clean β-Si3N4(0001) surface, surface Si atom (bonded to 3 N, and to N of the adsorbate; 0.2 Å below the adsorbate-free surface's top heavy atom) beside intact adsorbed HNMe2, coverage 0.67 per nm²; HSE06 ΔSCF on r²SCAN+rVV10 geometries (remark: its lab check passed, but had no case like this; the surface is metastable, as it has a lower form); Si 2p3/2 binding energy (referenced to the vacuum level of the adsorbate-free surface, calibrated to one measured line) 106.90 eV; Si 2p3/2 core-level shift with respect to the substrate line 0.09 eV